{"formula": "In6ReO12 (indium rhenium oxide)", "sg": "R-3", "case": "neutral missing oxygen atom (4-fold site), 38 atoms per supercell", "xc": "DFT (LDA)", "net spin magnetisation per cell [μB]": 1.973, "largest single-site spin moment (m_max) [μB]": 0.584}
{"formula": "RbAg2PS2Se2", "sg": "C2", "case": "lead atom occupying a silver lattice site, 1 out of 8", "xc": "DFT-r2SCAN", "net spin magnetisation per cell [μB]": 1, "largest single-site spin moment (m_max) [μB]": 0.257}
{"formula": "3C-SiC", "sg": "F-43m", "case": "Nb substituting for Si, 1 in 27", "xc": "MVS", "remark": "doubtful", "net spin magnetisation per cell [μB]": 0.458, "largest single-site spin moment (m_max) [μB]": 0.081}
{"formula": "Ba3PtO4 (barium platinum oxide)", "sg": "I4/mmm", "case": "neutral missing barium atom (4-fold site), 32 atoms per supercell", "xc": "PBEsol+SOC", "remark": "doubtful: the moment doesn't fit the electron count, so bands are partly filled on this k-mesh", "net spin magnetisation per cell [μB]": 0.806, "largest single-site spin moment (m_max) [μB]": 0.114, "largest orbital moment magnitude on any atom [μB]": 0.127}
{"formula": "MgAl2TiO6 (magnesium aluminum titanium oxide)", "sg": "R3", "case": "hydrogen atom occupying an oxygen lattice site (site 1 of 2), 1 out of 24", "xc": "DFT-PBEsol", "net spin magnetisation per cell [μB]": 1, "largest single-site spin moment (m_max) [μB]": 0.466}
{"formula": "D022 niobium trialuminide", "sg": "I4/mmm", "case": "cobalt atom occupying an aluminum lattice site (site 2 of 2), 1 out of 27", "xc": "DFT-r2SCAN", "remark": "doubtful", "net spin magnetisation per cell [μB]": 2.455}
{"formula": "Cu4Ga3AlO8", "sg": "P2/m", "case": "neutral Ga vacancy (site 1 of 3), 32-atom cell", "xc": "DFT-PBEsol", "net spin magnetisation per cell [μB]": 3, "largest single-site spin moment (m_max) [μB]": 0.232}
{"formula": "double perovskite MgLa2GeO6", "case": "antimony atom occupying a germanium lattice site, 1 out of 7", "xc": "DFT-r2SCAN", "net spin magnetisation per cell [μB]": 1, "largest single-site spin moment (m_max) [μB]": 0.217}
{"formula": "Al5P2Sb3", "sg": "Imm2", "case": "neutral Sb vacancy (site 2 of 2), 30-atom cell", "xc": "r2SCAN+rVV10", "net spin magnetisation per cell [μB]": 1, "largest single-site spin moment (m_max) [μB]": 0.088}
{"formula": "VB2F8", "sg": "C2/m", "case": "neutral missing boron atom, 33 atoms per supercell", "xc": "Hartree-Fock", "net spin magnetisation per cell [μB]": 6, "largest single-site spin moment (m_max) [μB]": 1.785}
{"formula": "LiNbO3-type zinc metastannate", "sg": "R3c", "case": "silver atom occupying a zinc lattice site, 1 out of 8", "xc": "DFT-PBEsol", "net spin magnetisation per cell [μB]": 0.998, "largest single-site spin moment (m_max) [μB]": 0.398}
{"formula": "Cd2SnSiO6", "sg": "R3", "case": "Ga substituting for Sn, 1 in 4", "xc": "DD-RSH-CAM", "net spin magnetisation per cell [μB]": 1, "largest single-site spin moment (m_max) [μB]": 0.177}
{"formula": "KCrS2O8", "sg": "P-3", "case": "vanadium atom occupying a sulfur lattice site, 1 out of 6", "xc": "WC", "net spin magnetisation per cell [μB]": 8, "largest single-site spin moment (m_max) [μB]": 2.425}
{"formula": "In5Ga3Se5S3", "sg": "P3m1", "case": "phosphorus atom occupying a sulfur lattice site (site 1 of 3), 1 out of 9", "xc": "rVV10", "remark": "doubtful", "net spin magnetisation per cell [μB]": 0.125, "largest single-site spin moment (m_max) [μB]": 0.037}
{"formula": "AgP2BiS6", "sg": "P-1", "case": "As substituting for S (site 2 of 6), 1 in 24", "xc": "r2SCAN+D3(BJ)-ATM", "net spin magnetisation per cell [μB]": 1, "largest single-site spin moment (m_max) [μB]": 0.299}
{"formula": "RbKZnGe (rubidium potassium zinc germanide)", "sg": "Amm2", "case": "neutral potassium self-interstitial, 32 atoms per supercell", "xc": "DFT-HSE06", "remark": "doubtful", "net spin magnetisation per cell [μB]": 1}